Calculated properties

Crystal & Symmetry & Theory & Remark & Result \\
\hline
LiEu(SO4)2 & P-4n2 & DFT-r2SCAN & - & electrons per atom (filled shells, Eu 5d) 1.1; band centre from the valence band top (filled shells, Eu 5d) -3.96 eV; electrons per atom (filled shells, Eu 4f) 6.3; band centre from the valence band top (filled shells, Eu 4f) -0.64 eV; electrons per atom (filled shells, S 3p) 1.2; band centre from the valence band top (filled shells, S 3p) -6.03 eV \\
TbCrO4 & I4122 & r²SCAN+U shifted to the HSE06 gap & 4f levels left out & theoretical onset above band gap 0.31 eV; onset of direct absorption at 10 per μm 2.37 eV; direct absorption at 589 nm 0.00 per μm; efficiency of an ideal solar cell 0.5 μm thick by direct absorption 9.3 % \\
Th2O(PO4)2 & Cmce & DFT-r2SCAN & - & bulk over shear modulus 3.65; longitudinal sound speed 5.92 km/s; transverse sound speed 2.66 km/s; mean sound speed 3.00 km/s; Debye temperature 349 K; minimum lattice thermal conductivity 0.96 W/(m K) \\
C₁₂H₁₂Cl₂N₂O₄S & No. 2 & r²SCAN+rVV10 & - & mean Bader charge (C) 0.07 e; mean Bader charge (H) 0.31 e; mean Bader charge (O) -1.42 e; mean Bader charge (N) -1.22 e; mean Bader charge (S) 4.05 e; mean Bader charge (Cl) -0.21 e \\
Cr₂NbV₃(PO₄)₆ & No. 1 & r²SCAN+U & - & hole mass (at 7° from [101]) 10 m_e \\
Sc₄RuCu₂Zn & No. 166 & DFT-r2SCAN & - & reflectance (450 nm) 47 %; reflectance (550 nm) 45 %; reflectance (633 nm) 42 %; reflectance (650 nm) 42 % \\
CdInSiF₆ & No. 5 & DFT-r2SCAN & - & volume 14.1 Å³/atom \\
CoRh₆Ga & No. 12 & DFT-HSE06 & - & theoretical band gap 0.00 eV \\
Ti₄TaC₄ & No. 87 & DFT-r2SCAN & - & plasma frequency 3.73 eV; rms Fermi velocity 3.75 ×10⁵ m/s; resistivity times mean free path 14.1 ×10⁻¹⁶ Ω m²; lowest plasma frequency 3.26 eV; highest plasma frequency 3.94 eV; resistivity times mean free path along best axis 12.7 ×10⁻¹⁶ Ω m² \\
HgMnBr₃ & No. 12 & r²SCAN+SOC & - & magnetic anisotropy constant 0.055 MJ/m³; magnetic anisotropy energy 0.048 meV per magnetic atom \\
ordered Sc₃AsTe₀.₅Se₁.₅ & No. 12 & DFT-r2SCAN & - & mean interband ε2 from 800 to 2500 nm 18 \\
Na₂CuSiS₄ & No. 82 & DFT-r2SCAN & - & electron density of states mass 2.0 m_e; effective density of conduction states at 300 K 7e+19 per cm³; distance to the next conduction band of its spin 3.49 eV; distance to the conduction bottom of the other spin 3.24 eV; hole mass 3.2 m_e; hole density of states mass 3.5 m_e \\
NaCaSiO₃(OH) & No. 4 & DFT-r2SCAN & - & shear modulus 48.2 GPa; Young's modulus 122 GPa; Poisson ratio 0.27; density 2.80 g/cm³; hydrostatic bulk modulus 87.3 GPa; universal anisotropy index 0.25 \\
CaMnPtGe₂ & No. 119 & r²SCAN+SOC & - & magnetic anisotropy constant 1.63 MJ/m³; magnetic anisotropy energy 0.94 meV per magnetic atom \\
Cs₂BeH₄ & No. 62 & DFT-r2SCAN & - & formation energy -0.38 eV/atom \\
Y₂NiIr₄Ge₃ & No. 115 & DFT-r2SCAN & - & volume 17.3 Å³/atom \\